Simulation summary

When AgZn$_4$In in No. 216 is calculated with r²SCAN, the D(E$_F$) is 0.22 per eV per atom.
We ran r²SCAN on YIrSn$_3$ in No. 107 and found that its D(E$_F$) is 0.27 per eV per atom.
We ran r²SCAN+rVV10 on Mn$_2$Te$_3$ in No. 12 and found that its D(E$_F$) is 0.31 per eV per atom.
When SrPd2Sb in Pna21 is calculated with r²SCAN, the D(E$_F$) is 0.25 per eV per atom.